DFT results

Calculations on Ta3NbNi16Al4 (space group No. 215) with r2SCAN meta-GGA (remark: doubtful: the cell and its end members may not have kept one structure) yield an energy of mixing from NbNi4Al and TaNi4Al in the F-43m structure of -0.202 meV/atom.
Calculations on TaNb3Ni16Al4 (space group No. 215) with r2SCAN+rVV10 (remark: doubtful: the cell and its end members may not have kept one structure) yield an energy of mixing from NbNi4Al and TaNi4Al in the F-43m structure of -0.227 meV/atom.